Simulation summary

1. Ca1 Cl2 I2 K2 (I4/mmm): r2SCAN+rVV10 shifted to the HSE06 gap lowest photon energy with direct absorption coefficient α_dir ≥ 1 μm⁻¹ 5.15 eV, calculated offset of the absorption onset above the band gap 0.04 eV, lowest photon energy with direct absorption coefficient α_dir ≥ 10 μm⁻¹ 5.62 eV, α at 589 nm (direct transitions only) 0.00 per μm, ideal solar cell efficiency for a 0.5 μm thick absorber with direct absorption only 0.0 %
2. CaZn2MnF8 (I-4): r2SCAN+U shifted to the HSE06 gap lowest photon energy with direct absorption coefficient α_dir ≥ 1 μm⁻¹ 6.80 eV, calculated offset of the absorption onset above the band gap 1.49 eV, lowest photon energy with direct absorption coefficient α_dir ≥ 10 μm⁻¹ 7.75 eV, α at 589 nm (direct transitions only) 0.00 per μm, ideal solar cell efficiency for a 0.5 μm thick absorber with direct absorption only 0.0 %
3. O6 Po1 Sr3 (P21/c): r2SCAN shifted to the HSE06 gap lowest photon energy with direct absorption coefficient α_dir ≥ 1 μm⁻¹ 3.88 eV, calculated offset of the absorption onset above the band gap 0.39 eV, lowest photon energy with direct absorption coefficient α_dir ≥ 10 μm⁻¹ 4.15 eV, α at 589 nm (direct transitions only) 0.00 per μm, ideal solar cell efficiency for a 0.5 μm thick absorber with direct absorption only 0.2 %
4. Cu1 Mg1 O2 (P21/m): r2SCAN shifted to the HSE06 gap lowest photon energy with direct absorption coefficient α_dir ≥ 1 μm⁻¹ 3.57 eV, calculated offset of the absorption onset above the band gap 0.05 eV, lowest photon energy with direct absorption coefficient α_dir ≥ 10 μm⁻¹ 3.72 eV, α at 589 nm (direct transitions only) 0.00 per μm, ideal solar cell efficiency for a 0.5 μm thick absorber with direct absorption only 1.0 %
5. Be1 F5 Rb3 (I4/mcm): r2SCAN shifted to the HSE06 gap lowest photon energy with direct absorption coefficient α_dir ≥ 1 μm⁻¹ 8.39 eV, calculated offset of the absorption onset above the band gap 0.19 eV, lowest photon energy with direct absorption coefficient α_dir ≥ 10 μm⁻¹ 10.10 eV, α at 589 nm (direct transitions only) 0.00 per μm, ideal solar cell efficiency for a 0.5 μm thick absorber with direct absorption only 0.0 %
6. TlAgMnCl4 (P21/m): r2SCAN+U+rVV10 shifted to the HSE06 gap lowest photon energy with direct absorption coefficient α_dir ≥ 1 μm⁻¹ 4.69 eV, calculated offset of the absorption onset above the band gap 0.42 eV, lowest photon energy with direct absorption coefficient α_dir ≥ 10 μm⁻¹ 5.14 eV, α at 589 nm (direct transitions only) 0.00 per μm, ideal solar cell efficiency for a 0.5 μm thick absorber with direct absorption only 0.0 %
7. C3H6Cl4CuN2O (P21/c): r2SCAN+rVV10 shifted to the HSE06 gap lowest photon energy with direct absorption coefficient α_dir ≥ 1 μm⁻¹ 3.15 eV, calculated offset of the absorption onset above the band gap 0.05 eV, lowest photon energy with direct absorption coefficient α_dir ≥ 10 μm⁻¹ 4.58 eV, α at 589 nm (direct transitions only) 0.00 per μm, ideal solar cell efficiency for a 0.5 μm thick absorber with direct absorption only 2.4 %
8. Pb3Mg3(TeO6)(PO4)2 (P321): r2SCAN shifted to the HSE06 gap lowest photon energy with direct absorption coefficient α_dir ≥ 1 μm⁻¹ 5.29 eV, calculated offset of the absorption onset above the band gap 0.53 eV, lowest photon energy with direct absorption coefficient α_dir ≥ 10 μm⁻¹ 5.74 eV, α at 589 nm (direct transitions only) 0.00 per μm, ideal solar cell efficiency for a 0.5 μm thick absorber with direct absorption only 0.0 %